{"compound": "surface dissociation of NO* to N* + O* on Mo(110) precovered by oxygen (10.7 atoms nm⁻²)", "system": "supercell area of 1.12 nm²", "method": "r2SCAN+rVV10//rev-vdW-DF2", "remark": "not checked against measurements; the layer rearranges into a higher form than its reference, and a lower one may exist; the layer has a lower arrangement that the search missed", "reaction energy for separately adsorbed reactants and products [eV]": -3.38}